compound & symmetry & method & result & observed \\
\hline
InPrRa$_2$Se$_5$ & Cmc2$_1$ & r2SCAN+rVV10 & mass density 6.32 g/cm³; decomposition energy (negative if stable) -7 meV atom⁻¹ & - \\
HfO$_2$ & Pbcn & r2SCAN+rVV10 & mass density 9.59 g/cm³; decomposition energy (negative if stable) 36 meV atom⁻¹; atomization energy per atom 7.96 eV atom⁻¹ & HfO2 (monoclinic, P21/c): cohesive energy = 7.6959 eV per atom (0 K); HfO2 (phase not stated): density = 10.108 g/cm³ (X-ray diffraction) \\
IrNa$_4$O$_5$ & I4 & r²SCAN & mass density 4.93 g/cm³; decomposition energy (negative if stable) 75 meV atom⁻¹; atomization energy per atom 3.96 eV atom⁻¹ & - \\
ScAgBaTe$_3$ & Cmcm & r²SCAN & mass density 6.01 g/cm³; decomposition energy (negative if stable) 24 meV atom⁻¹; atomization energy per atom 3.97 eV atom⁻¹ & - \\
Fe$_2$MoB$_4$ & Immm & r²SCAN & mass density 7.11 g/cm³; decomposition energy (negative if stable) 30 meV atom⁻¹; atomization energy per atom 5.99 eV atom⁻¹; density of states at the Fermi energy 0.31 per eV per atom & - \\
Mg2Pd3Au & P4/mmm & r²SCAN & mass density 9.78 g/cm³; decomposition energy (negative if stable) 56 meV atom⁻¹; density of states at the Fermi energy 0.30 per eV per atom & - \\
WHoC$_2$ & Pnma & r²SCAN & mass density 12.06 g/cm³; decomposition energy (negative if stable) -3 meV atom⁻¹; density of states at the Fermi energy 0.28 per eV per atom & - \\
AlY$_3$O$_6$ & Cmc2$_1$ & r²SCAN & mass density 4.96 g/cm³; decomposition energy (negative if stable) 16 meV atom⁻¹; atomization energy per atom 7.03 eV atom⁻¹ & - \\
Ba3CeSe7 & Imm2 & r2SCAN+rVV10 & mass density 5.39 g/cm³; decomposition energy (negative if stable) -2 meV atom⁻¹; atomization energy per atom 4.58 eV atom⁻¹ & - \\
CuYOSe & P4/nmm & r²SCAN & mass density 6.27 g/cm³; decomposition energy (negative if stable) 13 meV atom⁻¹; atomization energy per atom 5.53 eV atom⁻¹ & - \\
Pt5Ag7 & Pm & vdW-DF3-opt2 & mass density 14.76 g/cm³; decomposition energy (negative if stable) 31 meV atom⁻¹; density of states at the Fermi energy 0.45 per eV per atom & - \\
tetragonal Cu$_6$TaNbS$_8$ & P$\bar{4}$m2 & HSE & mass density 4.37 g/cm³; decomposition energy (negative if stable) 0 meV atom⁻¹ & - \\